DFT results

Task: estimate the r²SCAN result for La4Pt3Sn (Pmm2).
Answer: ħω_p 3.38 eV, root mean square (RMS) electron velocity on the Fermi surface 4.45 ×10⁵ m/s, ρ_0λ product 20.1 ×10⁻¹⁶ Ω m², smallest intraband plasma frequency 1.65 eV, maximum plasma energy ħω_p 4.09 eV and ρλ product along the best axis 14.2 ×10⁻¹⁶ Ω m²

Q: What does r2SCAN+rVV10 shifted to the HSE06 gap give for Bi1 Br3 (C2/m)?
A: The refractive index at 589 nm for light polarized nearly perpendicular to the ab plane is 2.38, the n (λ = 589 nm, E at 3° to a) is 2.43 and the n_b(589 nm) is 2.44.